DFT results

Crystal; Symmetry; System; Method; Remark; Result
SiC; P63mc; phosphorus replacing carbon at the silicon-core 90° Shockley partial basal dislocation, 4H polytype, Burgers vector 1/3⟨1-100⟩, line along ⟨11-20⟩, glide plane (0001), core structure: glide set, with the double-period reconstruction, one defect per 12.3 Å of line; HSE06 on r2SCAN geometries; the same calculation in r2SCAN missed its lab check in Si; binding energy to the dislocation (positive if they attract, charge +1) 1.62 eV
wurtzite ZnO(10-10) bearing 11.9 F per nm² after fluorination; -; "C atom (bonded to O and 2 C; one of 2 alike) of intact adsorbed acetylacetone (enol), coverage 0.75 per nm²"; HSE06 ΔSCF on r2SCAN+rVV10 geometries; "its lab check passed, but had no case like this; the surface is metastable, as it has a lower form; at best metastable, as a reacted form is lower; a bond of the surface opens; less sure, as electrons probably drifted into a level that the hole pulls down"; core-level C 1s binding energy (from the vacuum level of the adsorbate-free surface, calibrated to one measured line) 294.27 eV
W; Im-3m; ordered Ir-for-W substitution (1 per 16 W sites), neutral W15Ir cell of symmetry Pm-3m, in tension along [100], other stresses relaxed; r2SCAN; "not checked against measurements; earlier instabilities weren't tested"; "ideal tensile strength (first peak of the true stress) 25.6 GPa; engineering tensile strain at the peak stress 12.5 %; change in the ideal tensile strength from the pure host's -20.8 %"
pseudomorphic Si0.5Ge0.5/Si(001); -; "Ge atom (bonded to 1 Si at 2.40 Å and 2 Ge at 2.45 to 2.60 Å; 2.1 Å from the defect's centre; 4.9 Å into the Si0.5Ge0.5 from the interface) at a Ge vacancy (charge 0; 3.5 Å into the Si0.5Ge0.5 from the interface) in a stack"; HSE06; one small model of the interface; intrinsic-atomic-orbital (IAO) charge of Ge (ground state) -0.04 e
SiH3CH3 adsorbed on Si-terminated Mo3Si(110) precovered with 17.7 Si per nm²; -; 1.35 nm² cell; r2SCAN+rVV10//rev-vdW-DF2; "the same calculation in rev-vdW-DF2 missed its lab check on clean surfaces; the search may have missed a lower arrangement of the layer"; adsorption energy (negative if bound) -0.42 eV
(0001)-oriented β-Si3N4 capped with Cl and NH at respective areal densities of 6.0 and 6.0 per nm²; -; etch step (*N)2(*NH)SiCl + H2O(g) → (*N)(*NH)SiCl(OH) + *NH (H2O breaking the Si-N back bond (to *N)), 1.50 nm² cell; transition-state theory on HSE06-D3(BJ)//r2SCAN+rVV10 with a ωB97M-V cluster correction; r2SCAN+rVV10 missed its lab check on barriers; "log10 of the rate of crossing the barrier in s⁻¹ (from the gas at 1 Torr, per free site, 25 °C) -37.0; log10 of the rate of crossing the barrier in s⁻¹ (from the gas at 1 Torr, per free site, 250 °C) -20.4; log10 of the rate of crossing the barrier in s⁻¹ (from the gas at 1 Torr, per free site, 600 °C) -11.4; log10 of the rate constant of crossing the barrier in s⁻¹ (from the adsorbed state, 25 °C) -30.9"
oxygen vacancy near the a-La2O3/a-SiO2 interface; -; 1.2 Å into the amorphous SiO2 from interface 1, total charge 0, reaction: Si-Si + a free H atom → Si• + H-Si, or a bridge of H; r2SCAN+rVV10 + transition-state theory with a kT/h prefactor; "one path at one site in one model; may include a change elsewhere in the stack; not checked against measurements"; "log10 of the zero-point-corrected reverse rate per second (at 125 °C) -0.4; log10 of the zero-point-corrected reverse rate per second (at 400 °C) 5.3"
α-cristobalite SiO2(101) surface with 2.4 OSi(CH3)3 and 2.4 OH groups per nm²; -; "C atom (in a molecule with no bond to the surface; bonded to 2 O and C) of intact adsorbed CF3COOH, coverage 0.61 per nm²"; r2SCAN on r2SCAN+rVV10 geometries; "one of several forms of this termination; at best metastable, as a reacted form is lower"; Bader charge of C (ground state) 1.76 e
step H2O* → OH* + H* on p-cymene-precovered Ru(10-15) (0.6 p-cymene/nm²); -; 1.69 nm² cell, cymene: p-cymene; rev-vdW-DF2; "this method missed its lab check on clean surfaces' barriers; the search may have missed a lower arrangement of the layer; the clean surface's cell may differ in width"; energy of the transition state less that on the clean surface, both relative to the gas 0.21 eV
LuCu2; Imma; (001) top surface, current in that plane and perpendicular to [100], single crystal with fully diffuse surfaces; r2SCAN + a Boltzmann size-effect model; "not checked against measurements; its bulk resistivity comes from a calculation that missed its lab check"; "square-wire resistivity at 295 K (5 nm wide) 37.2 μΩ cm; square-wire resistivity at 295 K (10 nm wide) 29.5 μΩ cm; square-wire resistivity at 295 K (20 nm wide) 25.3 μΩ cm"
RuAl; Pm-3m; kink in a ledge lying along [1-11] on the (110) surface plane, unreconstructed, from the vicinal (10 7 -2) surface with kinks 12.0 Å apart and terraces 8.9 Å wide, the sort of kink that has 0.5 fewer Al atoms than the crystal and its terraces would have, for the Ru atom with 7 neighbours within 3.09 Å; PBEsol; -; "outward displacement from the bulk site (normal to the vicinal surface) -0.27 Å; mean change in its bond lengths from the bulk -4.0 %; centre of its occupied d states (relative to the Fermi level) -1.98 eV"
the aqueous cleavage of the Ga-P bond of Ga(OH)2(H2O)-PH2 (a cluster model of GaP) by H3PO4; -; no further explicit waters, etchant at 1 mol/L, a path on which the metal first binds the new group; B3LYP-D4/C-PCM; "this method missed its lab check; the metal has fewer neighbors than in many solids, so may react far more easily than its film; the metal may hold too few waters; ωB97M-V's barriers on metals are below measured ones"; Gibbs energy rise at 25 °C (between the two points that set ωB97M-V's barrier) 58.3 kJ/mol